Calculated properties

* MgBiO3 (R-3), (11-20) surface, 8.4 Å film: PBEsol electron affinity (EA) 5.14 eV
* Ag2CdSiS3Se (Cm, No. 8), (010) slab, 15.7 Å thick film: r2SCAN+rVV10 surface energy 0.56 J m⁻²
* Pd6NiIn5 (Immm, No. 71), (001) slab, 12.9 Å thick film: HSE06 density of states within about 0.2 eV of the Fermi energy 0.380 states/eV per atom
* CaMgPd2Si2 (P-3m1, No. 164), Au_Pd defect, substitution level 1/18: HLE17 density of states within about 0.4 eV of the Fermi energy 0.424 states/eV per atom
* La3PdCu3 (C2), Lu substituting for La (12-fold site), 1 in 15: SOGGA11 density of states within about 0.4 eV of the Fermi energy 0.828 states/eV per atom
* Rb2NaRhBr6 (P-3m1, No. 164), (10-10) slab, 12.7 Å thick film: HSE06 electron affinity (EA) 3.21 eV
* La2InGa (P4/mmm, No. 123), (110) slab, 8.0 Å thick film: PET-OMat-S (machine-learned potential) surface energy 0.75 J m⁻²
* SrPb3Ti4O12 (Amm2, No. 38), O_i^0 defect, 40-atom supercell, referenced to the pure elements: r2SCAN+rVV10 defect formation enthalpy ΔH_f 1.60 eV
* HfTa5Mo6 (Immm, No. 71), (001) slab, 20.4 Å thick film: r2SCAN+SOC E_vac − E_F 4.74 eV
* Fe4Pt2Pd2Ni, (100) film, about 11 Å thick (on the ordered crystal's own axes), with Ag for the outermost Pd: r2SCAN E_vac − E_F 4.28 eV
* manganese aluminum (MnAl) (P4/mmm, No. 123), Sc_Mn defect, substitution level 1/16: HSE06 (remark: doubtful: it relaxed to a cell whose proportions differ from the given one's by over 8%) density of states within about 0.4 eV of the Fermi energy 0.384 states/eV per atom, spin polarisation in the vicinity of the Fermi level -25.73 %, total magnetic moment per cell 57.84 Bohr magnetons, maximum site-projected spin moment 4.244 Bohr magnetons
* Zr2ZnSi (Amm2), (010) surface, 3.8 Å film: vdW-DF3-opt2 E_vac − E_F 3.99 eV
* La3NiAl5 (P-62m, No. 189), Sn_Al defect (6-fold site), 20% Sn doping: r2SCAN cell parameter a 7.299 angstrom, cell length c 4.535 angstrom, doped-site bond distance d_avg, averaged over the 6 nearest neighbours 2.971 angstrom, lattice volume change on a per-atom basis 3.041 %
* PtNiSi2 (P2_1/m, No. 11): LAK density of states within about 0.4 eV of the Fermi energy 0.295 states/eV per atom
* Ta2W (P-3m1, No. 164): LDA density of states within about 0.2 eV of the Fermi energy 0.979 states/eV per atom, average band velocity magnitude at E_F 4.696 10⁵ m/s
* La2Ni3 (Cmce, No. 64), (110) slab, 6.6 Å thick film: vdW-DF density of states within about 0.2 eV of the Fermi energy 0.664 states/eV per atom